First-principles data

When initially bare Au(100), after adsorbing 5.9 F per nm² (1.34 nm² cell) is calculated with r²SCAN+rVV10 (remark: from a provisional projection), the mean F-Au ICOHP (added F bonded to 2 Au) is -1.42 eV and the mean F-Au bond order ICOBI (added F bonded to 2 Au) is 0.19.